Computed values

## CsAlSiS4 (space group I-4)
DFT-r2SCAN results
calculated least direct gap: 4.22 eV

## CaAl2Si2-type BaMg2As2 (space group P-3m1)
DFT-HSE06 results
calculated least direct gap: 2.21 eV

## K6Si2O7 (space group R-3)
DFT-PBEsol results
calculated least direct gap: 3.28 eV

## NaCl3 (sodium trichloride) (space group R-3m)
DFT-HSE06 results
calculated least direct gap: 3.70 eV

## LiLuO2 (space group P2_1/c)
DFT-HSE06 results
calculated least direct gap: 6.06 eV

## BaAl4S7 (space group Pmn2_1)
r²SCANh results
calculated least direct gap: 4.42 eV
density: 2.83 g/cm³
energy above competing phases: -1 meV/atom

## CsBaAs2P5 (space group P2_1/m)
DFT-HSE06 results
calculated least direct gap: 2.22 eV

## Sr2CdWO6 (space group P2_1/c)
DFT-HSE06 results
calculated least direct gap: 4.75 eV

## NaNbN2 (space group R-3m)
DFT-PBE results
calculated least direct gap: 1.31 eV

## AgGaI4 (space group Pmn2_1)
DFT-HSE06 results
calculated least direct gap: 3.19 eV

## C4H2S4 (space group P1)
DFT-HSE06 results
calculated least direct gap: 0.90 eV

## CsRb3Se2 (space group P-4m2)
DFT-HSE06 results
calculated least direct gap: 2.64 eV